DFT-PBEsol run on β-Si3N4(0001) with surface densities of 6.0 nm⁻² for NH2 and 6.0 nm⁻² for NH, band of the C-C stretch of CH bonded to two C and Ru (mixed with the skeletal bend at CH bonded to two C and Ru; C-C stretch of CH2 bonded to two C; the lower in wavenumber of 2 such; one mode per cell) at the reacting site after the step Ru(chd)(CO)3 → Ru(chd)(CO)2* + CO (chd = 1,3-cyclohexadiene), 1.5 nm² surface cell (remark: not checked against measurements; the product may have lower forms) finished: infrared intensity (per cell, field normal to the surface) = 0.2 km/mol
RPBE//rev-vdW-DF2 run on elementary step CHC* → CH* + C* on the Al/Cu-terminated (101) surface of θ-CuAl2 (remark: not checked against measurements; the surface itself rearranges) finished: reaction energy (each species adsorbed separately) = 0.42 eV
r2SCAN-D4/SMD//B3LYP-D4 with no outer waters run on aqueous conversion of [Sn(C2O4)2(H2O)2] (octahedral, singlet, ligand bound by 4 carboxyl O) to [Sn(C2O4)2(H2O)3] (pentagonal bipyramidal, singlet, ligand bound by 4 carboxyl O), balanced by liquid water; ligand, in any protonation state: oxalate (remark: not checked against measurements) finished: standard Gibbs energy change at 25 °C = 8.0 kJ/mol
r2SCAN with semicore states run on amorphous Ga-Zn mixed oxide with a molar Ga-to-Zn ratio of 1:2, O atom (bonded to 1 Ga and 2 Zn at 1.84 to 1.98 Å), defect-free, melt-quenched sample 6 (remark: such values missed their lab check; a learned potential made the glass) finished: quadrupole coupling C_Q of ¹⁷O = 4.32 MHz
DFT (r2SCAN) run on wurtzite gallium nitride in #186, Mg(Ga)–Si(Ga) center, charge 0, C1 symmetry, local vibrational mode: the 6th highest of 9, mostly of atoms other than the defect's Si, in a phonon gap finished: share of the mode's kinetic energy (on an N 1.74 Å from the defect's Si) = 0.28, share of the mode's kinetic energy (on an N 1.79 Å from the defect's Si, the higher in share of 2 such) = 0.27, share of the mode's kinetic energy (on an N 1.78 Å from the defect's Si) = 0.20, share of the mode's kinetic energy (on an N 1.79 Å from the defect's Si, the lower in share of 2 such) = 0.08, share of the mode's kinetic energy (on a nearby Mg) = 0.05
r2SCAN+rVV10//rev-vdW-DF2 run on reaction Al(CH3)2(Cp)* → Al(CH3)2* + (Cp)* on Al-terminated NiAl(100) (remark: the same calculation in rev-vdW-DF2 missed its lab check; no saddle was found on the path) finished: energy of the proposed path's top relative to the gas-phase reactant = -2.68 eV
hybrid DFT (HSE06) run on H interstitial in amorphous In-W-O (In:W = 5:1), S4 (165-atom structural model) (remark: a learned potential made the glass; the activation energy is too high, to judge by measurements on In-Ga-Zn oxides) finished: long-range migration barrier from the deepest site (charge +1) = 1.35 eV
PBEsol on HSE06 geometries run on cubic indium oxide, Bi(In) center, charge +1, spin 1/2, on the In site with 6 O at a mean 2.19 Å, about C2 symmetry, nucleus: O with 1 Bi at 2.17 Å and 3 In at 2.21 to 2.26 Å, 2.17 Å from the atom with the most spin, mean of 2 alike finished: isotropic ¹⁷O hyperfine coupling a = -48.3 MHz, axial ¹⁷O hyperfine coupling b (A∥ = a + 2b) = -18.7 MHz, quadrupole coupling eQVzz/h of ¹⁷O = -2.85 MHz, net spin on the atom (in its Voronoi cell) = 0.119 electrons
DFT (LDA) run on wurtzite AlN with Y on 33.3% of the cation sites, (0001) film at -1% biaxial strain, one quasi-random Al32Y16N48 cell, uniform polarization reversal through the layered hexagonal structure (remark: the same calculation in r2SCAN+rVV10 missed its lab check; real films switch at far lower fields) finished: intrinsic coercive field from the path's steepest slope (forward) = 32.3 MV/cm, intrinsic coercive field from the path's steepest slope (backward) = 32.7 MV/cm
transition-state theory on r2SCAN+rVV10 with PBEsol's prefactor run on single Mo adatom on a 1-ML pseudomorphic Ru overlayer on W(110) (remark: not checked against measurements; a lower route may have been missed; the slab's magnetism may be an artefact; the clean slab's structure differs between functionals; the added element's arrangement is assumed) finished: rate per path of hopping in the easiest direction (25 °C) = 1.0 s⁻¹, rate per path of hopping in the easiest direction (100 °C) = 340 s⁻¹, rate per path of hopping in the easiest direction (250 °C) = 260000 s⁻¹, rate per path of hopping in the easiest direction (400 °C) = 1e+07 s⁻¹
harmonic transition-state theory on RPBE//rev-vdW-DF2 run on surface reaction CH3CH2OH* → CH3CH2O* + H* over Ru(0001) at a Me-amd coverage of 3.1 per nm², 1.59 nm² cell, Me-amd: N,N'-dimethylacetamidinate (remark: any barrier to entering the layer is left out) finished: log10 of the reaction probability per collision from the gas (300 °C, if the layer doesn't block it) = -20.0
rev-vdW-DF2 run on SiH3 adsorbed on Si-terminated CoSi2(111) precovered with 2.7 Me-amd per nm², 1.49 nm² cell, Me-amd: N,N'-dimethylacetamidinate (remark: this method missed its lab check on clean surfaces; the layer has a lower arrangement that the search missed) finished: formation energy (against SiH4(g) and H2(g)) = -1.09 eV
HSE06 on r2SCAN geometries run on amorphous indium gallium zinc oxide with an atomic ratio of In:Ga:Zn = 3:2:1, O atom (bonded to 1 In, 1 Ga and 1 Zn; 3.78 Å from the defect) at an O vacancy with one H 3.5 Å away (charge -1; as H on metal; the missing O was bonded to 1 Ga and 3 Zn; the metals nearest to the vacant site are Zn at 1.5 Å, Ga at 1.7 Å, Zn at 2.0 Å, In at 3.3 Å and Ga at 3.5 Å) (remark: such values missed their lab check; a learned potential made the glass; metals trap two of the electrons, and in HSE06 such forms are almost never as stable as charge +1) finished: quadrupole coupling C_Q of ¹⁷O = 5.61 MHz
ωB97M-V/SMD//B3LYP-D4 run on second transition state in the aqueous cleavage of the Si-O bond of Si(CH3)(OH)2-OSi(OH)3 (a cluster model of a low-k organosilicate) by HF with HCl, 3 further explicit waters, etchant at 1 mol/L, its parts already together, associative path; at this point: H transfer finished: Si-O Wiberg bond order (bond to the leaving group) = 0.45, intrinsic atomic orbital charge on the central Si = 1.84 e, intrinsic atomic orbital charge on the leaving O = -0.96 e
binary-encounter-Bethe (BEB) theory on G0W0 levels//ωB97X-D3(BJ) run on gaseous TaO(NH2), name: amidooxotantalum (remark: not checked against measurements; spin-contaminated) finished: peak total electron-impact ionization cross section = 10.1 Å², electron energy at the peak of the ionization cross section = 70 eV
r2SCAN-D4/SMD//B3LYP-D4 run on silicon–oxygen bond rupture by F⁻ in water for the SiF3–OSn(OH)3 cluster representing tin silicate, plus 3 explicit H2O, etchant conc. 1 M, proceeding associatively (remark: this method missed its lab check; includes the metal's uptake of water; the metal may hold too few waters; forms with a further bridge, which can be much lower, were left out) finished: Gibbs energy of the third intermediate relative to the separated reactants (adduct, 25 °C) = -82.7 kJ/mol, Gibbs energy of the fourth intermediate relative to the separated reactants (adduct, 25 °C) = -80.1 kJ/mol, Gibbs energy of the fifth transition state relative to the separated reactants (Si-O breaks, 25 °C) = -50.7 kJ/mol, Gibbs energy of the product complex relative to the separated reactants (25 °C) = -63.5 kJ/mol
HSE06 on r2SCAN+rVV10 geometries run on wurtzite-structure Al0.75Sc0.25N with 6.25% cation-site occupancy by hafnium and 2.08% charge-compensating metal-site vacancies, film orientation (0001), biaxial strain +2%, one Al32Sc12Hf3N48 SQS, switching path: uniform, via layered hexagonal finished: calculated band gap (at the transition state) = 2.78 eV
ωB97M-V/SMD//B3LYP-D4 run on first intermediate along the aqueous F⁻-mediated breaking of the Si-Si bond in Si(SiH3)(OH)2-SiH3 (model cluster for silicon), 1 further explicit water, etchant at 1 mol/L, associative path; at this point: adduct finished: Si-Si Wiberg bond order (bond to the leaving group) = 0.89, intrinsic atomic orbital charge on the central Si = 1.17 e, intrinsic atomic orbital charge on the leaving Si = 0.28 e, Si-F Wiberg bond order (new bond) = 0.39
RPBE ΔSCF on r2SCAN+rVV10 geometries run on uncovered (110) face of molybdenum, surface Mo atom (bonded to 10 Mo, and to Br of the adsorbate; level with the adsorbate-free surface's top heavy atom; one of 4 alike) beside reacted TiBr4 (split into Br2Ti (on Mo) and 2 × Br (on Mo)), coverage = 0.89/nm2 (remark: its lab check passed, but had no case like this; other products may be lower) finished: core-level Mo 3d5/2 binding energy (from the Fermi level, calibrated to one measured line) = 227.71 eV, core-level Mo 3d5/2 binding-energy shift (relative to the substrate's own line) = -0.19 eV
DFT (r2SCAN) run on amorphous indium gallium zinc oxide with an atomic ratio of In:Ga:Zn = 4:1:1, O atom (bonded to 3 In and 1 Ga; 2.53 Å from the defect) at an O vacancy (charge +2; the missing O was bonded to 2 In, 1 Ga and 1 Zn; nearest metals Zn at 2.2 Å, Ga at 2.3 Å, In at 2.5 Å, In at 2.5 Å and Ga at 3.2 Å) (remark: not checked against measurements; a learned potential made the glass; includes a lasting rearrangement of the glass; without the cell's charged background, about 0.2 eV higher per unit of positive charge; with the core hole its sign may differ) finished: initial-state O 1s binding-energy shift (relative to its element's mean in the defect-free film) = 0.35 eV, initial-state O 1s binding-energy shift (relative to the same atom without the defect) = 0.09 eV
RPBE run on oxygen vacancy near the SiO2/Si(001) interface, 0.0 Å into the Si from interface 1, total charge 0, reaction: Si-Si + NH3 → Si-NH2 + H-Si (remark: one path at one site in one model; the bonds that change differ from those named; may include a change elsewhere in the stack; more than one step, with one saddle converged; not checked against measurements) finished: forward barrier = 2.02 eV, reverse barrier = 1.26 eV
hybrid DFT (HSE06) run on wurtzite AlN in P63mc, Ca on Al's site, charge +1, spin 1, about Cs symmetry, nucleus: N with 3 Al at 1.91 to 1.94 Å and 1 Ca at 2.23 Å, with the most spin, mean of 2 alike finished: principal ¹⁴N hyperfine value (smallest in size) = -6.64 MHz, principal ¹⁴N hyperfine value (middle in size) = -6.67 MHz, principal ¹⁴N hyperfine value (largest in size) = 46.9 MHz, core-polarization part of the isotropic ¹⁴N hyperfine coupling = -17.7 MHz
rev-vdW-DF2 on r2SCAN+rVV10 geometries run on one lead atom on an unsupported 1T-PtSe2 monolayer with two selenium vacancies, one on each side, at the closest possible distance (remark: not checked against measurements; leaving the opening costs more) finished: barrier to pass through the sheet from where it lands = 1.34 eV
r2SCAN-D4/SMD//B3LYP-D4 with no outer waters and a literature proton hydration energy run on H⁺ release from [Ti(NH3)(H2O)5]³⁺ to form [Ti(NH3)(OH)(H2O)4]²⁺ in aqueous solution (remark: the same calculation in ωB97M-V/SMD missed its lab check; the method's mean absolute error on like measurements is 4.0 log units) finished: pKa at 25 °C = -7.0